Calculations on a free-standing (211) slab of antipolar orthorhombic (Pbca) Hf0.5Zr0.5O2 with 5 cation layers (indexing cell: 10.0 × 5.2 × 5.1 Å, cation order: alternating Hf/Zr planes, H2O coverage: 8 per 90 Å² cell on each face) with r2SCAN+rVV10 (remark: not checked against measurements; some molecules are loosely bound and turn easily; sensitive to the arrangement of H) yield a layer-resolved ECoN, cation layer 1 from the higher-E_vac surface of 6.7, a layer-resolved ECoN, cation layer 2 from the higher-E_vac surface of 6.8, a layer-resolved ECoN, cation layer 3 from the higher-E_vac surface of 6.9, a layer-resolved ECoN, cation layer 4 from the higher-E_vac surface of 6.8 and a layer-resolved ECoN, cation layer 5 from the higher-E_vac surface of 6.8.
With r2SCAN+rVV10, we obtain for a slab model of the orthorhombic Pca21 ZrO2 (011) surface (free-standing, 8 cation layers) (P ∥ c, 4 H2O(ads) per face and 1 H⁺ transferred (+ face → − face) per 38 Å² cell) (remark: not checked against measurements) an eff. coordination no., cation layer 1 from the positive-polarization side of 6.4, an eff. coordination no., cation layer 2 from the positive-polarization side of 6.9, an eff. coordination no., cation layer 3 from the positive-polarization side of 6.8, an eff. coordination no., cation layer 4 from the positive-polarization side of 6.7, an eff. coordination no., cation layer 5 from the positive-polarization side of 6.8 and an eff. coordination no., cation layer 6 from the positive-polarization side of 6.7.
With r2SCAN+rVV10, we obtain for a slab model of the orthorhombic Pca21 HfO2 (111) surface (free-standing, 5 cation layers) (c-axis polarization, per 45 Å² cell: 1 extra NH2⁻ on the positive side, 1 extra H⁺ on the negative side) (remark: not checked against measurements) an eff. coordination no., cation layer 1 from the positive-polarization side of 6.0, an eff. coordination no., cation layer 2 from the positive-polarization side of 6.7, an eff. coordination no., cation layer 3 from the positive-polarization side of 6.8, an eff. coordination no., cation layer 4 from the positive-polarization side of 6.8 and an eff. coordination no., cation layer 5 from the positive-polarization side of 5.9.